Simulation summary

ZrSnO4, sheet by DFT-PBE → formation energy -2.29 eV per atom
C<sub>2</sub>Ge<sub>2</sub>PbSi<sub>3</sub> (space group No. 156) by DFT-PBEsol (remark: doubtful: it includes the strain energy of another functional's geometry) → formation energy 0.23 eV per atom